First-principles data

gaseous BH2(NH3), name: amminedihydridoboron | G0W0@ωB97X-D3(BJ)//ωB97X-D3(BJ) (remark: not checked against measurements) | binding energy of occupied level 7, counted from the highest, with levels of like energy grouped 17.7 eV | binding energy of occupied level 8, counted from the highest, with levels of like energy grouped 19.1 eV | binding energy of occupied level 9, counted from the highest, with levels of like energy grouped 30.4 eV
gaseous Co(CO)4, name: tetracarbonylcobalt | G0W0@ωB97X-D3(BJ)//ωB97X-D3(BJ) (remark: not checked against measurements) | binding energy of occupied level 7, counted from the highest, with levels of like energy grouped 15.0 eV | binding energy of occupied level 8, counted from the highest, with levels of like energy grouped 15.1 eV | binding energy of occupied level 9, counted from the highest, with levels of like energy grouped 16.1 eV | binding energy of occupied level 10, counted from the highest, with levels of like energy grouped 16.4 eV | binding energy of occupied level 11, counted from the highest, with levels of like energy grouped 16.8 eV | binding energy of occupied level 12, counted from the highest, with levels of like energy grouped 19.1 eV
gaseous Mo(EtCp)(CO), name: carbonyl(ethylcyclopentadienyl)molybdenum | G0W0@ωB97X-D3(BJ)//ωB97X-D3(BJ) (remark: not checked against measurements) | binding energy of occupied level 7, counted from the highest, with levels of like energy grouped 12.3 eV | binding energy of occupied level 8, counted from the highest, with levels of like energy grouped 12.8 eV | binding energy of occupied level 9, counted from the highest, with levels of like energy grouped 13.3 eV | binding energy of occupied level 10, counted from the highest, with levels of like energy grouped 13.6 eV | binding energy of occupied level 11, counted from the highest, with levels of like energy grouped 13.7 eV | binding energy of occupied level 12, counted from the highest, with levels of like energy grouped 13.7 eV
gaseous TaEtCl, name: chloro(ethyl)tantalum | G0W0@ωB97X-D3(BJ)//ωB97X-D3(BJ) (remark: not checked against measurements; a ground state's spin is unsure) | binding energy of occupied level 7, counted from the highest, with levels of like energy grouped 13.7 eV | binding energy of occupied level 8, counted from the highest, with levels of like energy grouped 14.5 eV | binding energy of occupied level 9, counted from the highest, with levels of like energy grouped 15.3 eV | binding energy of occupied level 10, counted from the highest, with levels of like energy grouped 16.1 eV | binding energy of occupied level 11, counted from the highest, with levels of like energy grouped 21.1 eV | binding energy of occupied level 12, counted from the highest, with levels of like energy grouped 24.5 eV
gaseous SF4, name: sulfur tetrafluoride | G0W0@ωB97X-D3(BJ)//ωB97X-D3(BJ) (remark: not checked against measurements) | binding energy of occupied level 7, counted from the highest, with levels of like energy grouped 20.3 eV | binding energy of occupied level 8, counted from the highest, with levels of like energy grouped 20.7 eV | binding energy of occupied level 9, counted from the highest, with levels of like energy grouped 21.3 eV | binding energy of occupied level 10, counted from the highest, with levels of like energy grouped 25.7 eV | binding energy of occupied level 11, counted from the highest, with levels of like energy grouped 37.7 eV | binding energy of occupied level 12, counted from the highest, with levels of like energy grouped 39.8 eV
gaseous VF3, name: vanadium trifluoride | G0W0@ωB97X-D3(BJ)//ωB97X-D3(BJ) (remark: not checked against measurements) | binding energy of occupied level 7, counted from the highest, with levels of like energy grouped 16.6 eV | binding energy of occupied level 8, counted from the highest, with levels of like energy grouped 17.0 eV | binding energy of occupied level 9, counted from the highest, with levels of like energy grouped 36.5 eV | binding energy of occupied level 10, counted from the highest, with levels of like energy grouped 36.9 eV
gaseous CoF2, name: cobalt difluoride | G0W0@ωB97X-D3(BJ)//ωB97X-D3(BJ) (remark: not checked against measurements) | binding energy of occupied level 7, counted from the highest, with levels of like energy grouped 14.8 eV | binding energy of occupied level 8, counted from the highest, with levels of like energy grouped 14.9 eV | binding energy of occupied level 9, counted from the highest, with levels of like energy grouped 16.2 eV | binding energy of occupied level 10, counted from the highest, with levels of like energy grouped 16.6 eV | binding energy of occupied level 11, counted from the highest, with levels of like energy grouped 17.5 eV | binding energy of occupied level 12, counted from the highest, with levels of like energy grouped 35.7 eV
gaseous MoOBr2, name: dibromooxomolybdenum | G0W0@ωB97X-D3(BJ)//ωB97X-D3(BJ) (remark: not checked against measurements) | binding energy of occupied level 7, counted from the highest, with levels of like energy grouped 12.3 eV | binding energy of occupied level 8, counted from the highest, with levels of like energy grouped 12.8 eV | binding energy of occupied level 9, counted from the highest, with levels of like energy grouped 13.2 eV | binding energy of occupied level 10, counted from the highest, with levels of like energy grouped 14.5 eV | binding energy of occupied level 11, counted from the highest, with levels of like energy grouped 14.7 eV | binding energy of occupied level 12, counted from the highest, with levels of like energy grouped 14.8 eV
gaseous Rh(EtCp)(cod), name: (1,5-cyclooctadiene)(ethylcyclopentadienyl)rhodium | G0W0@ωB97X-D3(BJ)//ωB97X-D3(BJ) (remark: not checked against measurements) | binding energy of occupied level 7, counted from the highest, with levels of like energy grouped 9.7 eV | binding energy of occupied level 8, counted from the highest, with levels of like energy grouped 9.9 eV | binding energy of occupied level 9, counted from the highest, with levels of like energy grouped 11.1 eV | binding energy of occupied level 10, counted from the highest, with levels of like energy grouped 12.1 eV | binding energy of occupied level 11, counted from the highest, with levels of like energy grouped 12.5 eV | binding energy of occupied level 12, counted from the highest, with levels of like energy grouped 13.0 eV
gaseous C2H3F, name: fluoroethylene | G0W0@ωB97X-D3(BJ)//ωB97X-D3(BJ) (remark: not checked against measurements) | binding energy of occupied level 7, counted from the highest, with levels of like energy grouped 20.7 eV | binding energy of occupied level 8, counted from the highest, with levels of like energy grouped 25.1 eV | binding energy of occupied level 9, counted from the highest, with levels of like energy grouped 38.2 eV
gaseous GeH2Me, name: dihydrido(methyl)germanium | G0W0@ωB97X-D3(BJ)//ωB97X-D3(BJ) (remark: not checked against measurements) | binding energy of occupied level 7, counted from the highest, with levels of like energy grouped 17.0 eV | binding energy of occupied level 8, counted from the highest, with levels of like energy grouped 17.7 eV | binding energy of occupied level 9, counted from the highest, with levels of like energy grouped 22.8 eV
gaseous WF3Cl2, name: dichlorotrifluorotungsten | G0W0@ωB97X-D3(BJ)//ωB97X-D3(BJ) (remark: not checked against measurements) | binding energy of occupied level 7, counted from the highest, with levels of like energy grouped 13.8 eV | binding energy of occupied level 8, counted from the highest, with levels of like energy grouped 14.8 eV | binding energy of occupied level 9, counted from the highest, with levels of like energy grouped 14.8 eV | binding energy of occupied level 10, counted from the highest, with levels of like energy grouped 15.3 eV | binding energy of occupied level 11, counted from the highest, with levels of like energy grouped 15.7 eV | binding energy of occupied level 12, counted from the highest, with levels of like energy grouped 16.6 eV
gaseous Ir(NH2)3, name: triamidoiridium | G0W0@ωB97X-D3(BJ)//ωB97X-D3(BJ) (remark: not checked against measurements) | binding energy of occupied level 7, counted from the highest, with levels of like energy grouped 16.5 eV | binding energy of occupied level 8, counted from the highest, with levels of like energy grouped 26.1 eV
gaseous Sc(vinyl)Cl2, name: dichloro(vinyl)scandium | G0W0@ωB97X-D3(BJ)//ωB97X-D3(BJ) (remark: not checked against measurements) | binding energy of occupied level 7, counted from the highest, with levels of like energy grouped 15.0 eV | binding energy of occupied level 8, counted from the highest, with levels of like energy grouped 16.8 eV | binding energy of occupied level 9, counted from the highest, with levels of like energy grouped 19.8 eV | binding energy of occupied level 10, counted from the highest, with levels of like energy grouped 23.8 eV | binding energy of occupied level 11, counted from the highest, with levels of like energy grouped 24.0 eV | binding energy of occupied level 12, counted from the highest, with levels of like energy grouped 25.2 eV
gaseous RuH2F, name: fluorodihydridoruthenium | G0W0@ωB97X-D3(BJ)//ωB97X-D3(BJ) (remark: not checked against measurements; a species has a lower, rearranged form) | binding energy of occupied level 7, counted from the highest, with levels of like energy grouped 12.2 eV | binding energy of occupied level 8, counted from the highest, with levels of like energy grouped 12.7 eV | binding energy of occupied level 9, counted from the highest, with levels of like energy grouped 14.0 eV | binding energy of occupied level 10, counted from the highest, with levels of like energy grouped 14.5 eV | binding energy of occupied level 11, counted from the highest, with levels of like energy grouped 15.1 eV | binding energy of occupied level 12, counted from the highest, with levels of like energy grouped 34.9 eV
gaseous RuO2, name: ruthenium dioxide | G0W0@ωB97X-D3(BJ)//ωB97X-D3(BJ) (remark: not checked against measurements) | binding energy of occupied level 7, counted from the highest, with levels of like energy grouped 29.4 eV
gaseous CCl2, name: dichloromethylene | G0W0@ωB97X-D3(BJ)//ωB97X-D3(BJ) (remark: not checked against measurements) | binding energy of occupied level 7, counted from the highest, with levels of like energy grouped 26.2 eV | binding energy of occupied level 8, counted from the highest, with levels of like energy grouped 28.7 eV
gaseous MoCl5(OMe2), name: pentachloro(dimethyl ether)molybdenum | G0W0@ωB97X-D3(BJ)//ωB97X-D3(BJ) (remark: not checked against measurements) | binding energy of occupied level 7, counted from the highest, with levels of like energy grouped 11.8 eV | binding energy of occupied level 8, counted from the highest, with levels of like energy grouped 12.5 eV | binding energy of occupied level 9, counted from the highest, with levels of like energy grouped 12.9 eV | binding energy of occupied level 10, counted from the highest, with levels of like energy grouped 13.2 eV | binding energy of occupied level 11, counted from the highest, with levels of like energy grouped 13.6 eV | binding energy of occupied level 12, counted from the highest, with levels of like energy grouped 13.9 eV
gaseous NiPr2, name: diisopropylaminyl radical | G0W0@ωB97X-D3(BJ)//ωB97X-D3(BJ) (remark: not checked against measurements) | binding energy of occupied level 7, counted from the highest, with levels of like energy grouped 12.9 eV | binding energy of occupied level 8, counted from the highest, with levels of like energy grouped 13.8 eV | binding energy of occupied level 9, counted from the highest, with levels of like energy grouped 14.2 eV | binding energy of occupied level 10, counted from the highest, with levels of like energy grouped 14.5 eV | binding energy of occupied level 11, counted from the highest, with levels of like energy grouped 14.9 eV | binding energy of occupied level 12, counted from the highest, with levels of like energy grouped 15.3 eV